Calculated properties

With LDA, we obtain for bismuth incorporated on the tantalum sublattice (BiTa) in 2H-tantalum disulfide (P6₃/mmc, hexagonal) (x_Bi = 25%) a DOS near E_F (about ±0.4 eV) of 0.666 states/eV per atom. With HSE06+D3(BJ), we obtain for WTiMo₂S₈ (Pmm2, orthorhombic) a DOS near E_F (about ±0.4 eV) of 0.174 states/eV per atom. Calculations on TbCu₄In (F4̄3m, cubic) with HSE06 yield a DOS near E_F (about ±0.4 eV) of 0.142 states/eV per atom, a spin polarization near E_F of -6.96 % and a maximum site-projected spin moment of 6.052 Bohr magnetons. Calculations on cobalt incorporated on the chromium sublattice (CoCr) in TaCrB₄ (P6/mmm, hexagonal) (1 of 4 replaced) with r2SCAN (remark: doubtful) yield a DOS near E_F (about ±0.4 eV) of 0.246 states/eV per atom, a spin polarization near E_F of -7.65 %, a total spin moment per cell of 9.207 Bohr magnetons and a maximum site-projected spin moment of 2.457 Bohr magnetons. Calculations on Ag2V3S6Se (P-62m) with LDA yield a DOS near E_F (about ±0.4 eV) of 0.481 states/eV per atom. With r²SCAN+SOC, we obtain for a neutral aluminum antisite on the titanium site (AlTi) (site 2 of 3) in Ti₃TaCoAl₅ (P4mm, tetragonal) (40-site supercell) a DOS near E_F (about ±0.4 eV) of 0.613 states/eV per atom. Calculations on Mg₄Ag₂Au₄InHg (P2/m, monoclinic) with rev-vdW-DF2 yield a DOS near E_F (about ±0.4 eV) of 0.258 states/eV per atom. With HSE12, we obtain for Y₄RhNi₃ (Pmm2, orthorhombic) a DOS near E_F (about ±0.4 eV) of 0.508 states/eV per atom. With LDA, we obtain for nine-layer rhombohedral barium ruthenate a DOS near E_F (about ±0.4 eV) of 0.600 states/eV per atom. Calculations on Ti₅IrGa₂ (I4/mmm, tetragonal) with r2SCAN yield a DOS near E_F (about ±0.4 eV) of 0.776 states/eV per atom. With HSE03, we obtain for TiNi₃Zn₂ (P3̄m1, trigonal) a DOS near E_F (about ±0.4 eV) of 0.550 states/eV per atom. With HSE06, we obtain for a neutral Pt vacancy (next to 4 Pt and 8 Zn) in Pt3AuZn2 (P4/mmm) (24-atom cell) a DOS near E_F (about ±0.4 eV) of 0.258 states/eV per atom. Calculations on lead incorporated on the bismuth sublattice (PbBi) in Bi₂Pd (Pa3̄, cubic) (1 of 16 replaced) with HSE06 yield a DOS near E_F (about ±0.4 eV) of 0.397 states/eV per atom. With r²SCAN+SOC, we obtain for ordered W₀.₅Mo₁.₅N (P4̄m2, tetragonal) a DOS near E_F (about ±0.4 eV) of 0.585 states/eV per atom. With HISS, we obtain for Mn substituting for Y in ThSi2-type YSi2 (1 in 10) a DOS near E_F (about ±0.4 eV) of 0.340 states/eV per atom, a spin polarization near E_F of 0.65 %, a total spin moment per cell of 4.608 Bohr magnetons and a maximum site-projected spin moment of 4.525 Bohr magnetons. Calculations on aluminum incorporated on the zinc sublattice (AlZn) in SrMgZn (P6̄m2, hexagonal) (1 of 12 replaced) with HSE06 yield a DOS near E_F (about ±0.4 eV) of 0.635 states/eV per atom.